Simulation summary

With r²SCAN, we obtain for Cu2HgGeSeS2Te [Cm] an enthalpy of formation of -0.28 eV per atom.
With r²SCAN+rVV10, we obtain for V3MoO8 [P2/m] (remark: doubtful: it includes the strain energy of another functional's geometry) an enthalpy of formation of -2.59 eV per atom.
With SevenNet-l3i5 (machine-learned potential), we obtain for ZnAu5 [P-62m] an enthalpy of formation of -0.09 eV per atom.
Calculations on AlW2C [P63/mmc] with optB88-vdW yield an enthalpy of formation of -0.02 eV per atom.
Calculations on NbGaF8 [Cmmm] with WC (remark: doubtful: it includes the strain energy of another functional's geometry) yield an enthalpy of formation of -2.78 eV per atom.
Calculations on AsCl5 [P21/c] with optPBE-vdW (remark: doubtful: it includes the strain energy of another functional's geometry) yield an enthalpy of formation of -0.60 eV per atom.
With r²SCAN, we obtain for CuCsC2 [P4/mmm] an enthalpy of formation of 0.17 eV per atom.
Calculations on Zr2Ta2S6TeSe [Cm] with HSE06 yield an enthalpy of formation of -1.29 eV per atom.
Calculations on WCaO4 [P2/c] with WC (remark: doubtful: it includes the strain energy of another functional's geometry) yield an enthalpy of formation of -2.76 eV per atom. In experiments on WCaO4 (I41/a), the formation enthalpy is -392.5 kcal/mol (298 K).
Calculations on Hf2CSe [P63/mmc] with rSCAN yield an enthalpy of formation of -1.35 eV per atom.
With GGA-PBEsol, we obtain for Al4BAs5 [I-4m2] an enthalpy of formation of -0.23 eV per atom.
With r²SCAN+D3(BJ), we obtain for SnZr4Se10 [C2/m] an enthalpy of formation of -1.33 eV per atom.
Calculations on In6O3N2 [C2/m] with GGA-PBEsol yield an enthalpy of formation of -0.41 eV per atom.
Calculations on Ga6Sr [P4/mmm] with r²SCAN yield an enthalpy of formation of -0.30 eV per atom.
With r²SCAN+rVV10, we obtain for FeCo3Ru4Ni6 [Pm] an enthalpy of formation of 0.16 eV per atom.
Calculations on Pb4SbBr5 [C2/m] with r²SCAN yield an enthalpy of formation of -0.90 eV per atom.
Calculations on TiHfS2Se2 [P2/m] with r²SCAN+D3(BJ) yield an enthalpy of formation of -1.58 eV per atom.
With r²SCAN, we obtain for YRuH6 [C2/m] an enthalpy of formation of -0.21 eV per atom.
With GGA-PBEsol, we obtain for Li7Au3 [C2/m] an enthalpy of formation of -0.39 eV per atom.
With GGA-PBEsol, we obtain for PbSn4Se5 [I4/m] an enthalpy of formation of -0.46 eV per atom.
With MACE-MPA-0 (machine-learned potential), we obtain for MgZnO2 [P3m1] an enthalpy of formation of -2.17 eV per atom.
With HSE06, we obtain for Ni2CaSb2 [C2/m] (remark: doubtful: it includes the strain energy of another functional's geometry) an enthalpy of formation of -0.58 eV per atom.
With HSE06, we obtain for Ca3PClBr2 [P4/mmm] an enthalpy of formation of -2.01 eV per atom.
Calculations on Ga5PtRu4 [P4/mmm] with WC yield an enthalpy of formation of -0.35 eV per atom.
With HSE06, we obtain for InCd2CuSe4 [I-42m] an enthalpy of formation of -0.67 eV per atom.
With GGA-PBEsol, we obtain for ZnTa [P4/nmm] an enthalpy of formation of 0.18 eV per atom.
Calculations on Co2O [P-31m] with MS0 (remark: doubtful: it includes the strain energy of another functional's geometry) yield an enthalpy of formation of -0.48 eV per atom.
Calculations on Ca3MgZn2N2Bi2 [Pm] with r²SCAN+D4 (remark: doubtful: it includes the strain energy of another functional's geometry) yield an enthalpy of formation of -0.67 eV per atom.
With GGA-PBEsol, we obtain for D019 WCo3 [P63/mmc] (spins ferromagnetic) an enthalpy of formation of -0.14 eV per atom.
Calculations on Nb2PtTe6 [C2/m] with r²SCAN (remark: doubtful: it includes the strain energy of another functional's geometry) yield an enthalpy of formation of -0.47 eV per atom.
Calculations on Ni2Ru5Ge4 [P3m1] with GGA-PBEsol yield an enthalpy of formation of -0.10 eV per atom.
With r²SCAN, we obtain for Al2AuSrGe [I4mm] an enthalpy of formation of -0.64 eV per atom.